Simulation summary

P4/nmm Bi2OS2(001)/I-42d CuInTe2(001) junction by r2SCAN+rVV10 -> W_sep 0.18 J m-2, shortest distance across the interface 3.34 Å, interface dipole -0.13 eV
R-3m RbHoSe2(0001)/P6_3/mmc WSe2(0001) junction by r2SCAN+rVV10 -> W_sep 0.21 J m-2, shortest distance across the interface 3.46 Å, interface dipole -1.78 eV
P6_3mc CdBr2(0001) [4H polytype]/I-42d AgInS2(101) junction by r2SCAN+rVV10 -> W_sep 0.19 J m-2, shortest distance across the interface 3.36 Å, interface dipole -0.17 eV
Fm-3m MgO(100)/I-42d CuAlS2(110) junction by r2SCAN+rVV10 -> W_sep 0.57 J m-2, shortest distance across the interface 1.79 Å, interface dipole -1.32 eV